Simulation summary

Ti-Ir compound Ti3Ir in P4/mmm by DFT-LDA (remark: doubtful: it includes the strain energy of another functional's geometry) → energy relative to the Pm-3n structure 57.53 meV/atom
Ta in Fm-3m by AM05 (remark: doubtful: it includes the strain energy of another functional's geometry) → energy relative to the Pm-3n structure 228.4 meV/atom
Co in Fm-3m by hybrid DFT (HSE06) (remark: doubtful: it includes the strain energy of another functional's geometry) → energy relative to the Pm-3n structure -134.9 meV/atom